Computed values

LDA predicts that V3Mn6AlGa2 (Immm) (remark: doubtful: it includes the strain energy of another functional's geometry) has an energy relative to the composition-weighted average of VMn₂Ga and VMn₂Al in their Fm-3m forms of 0.396 meV atom⁻¹.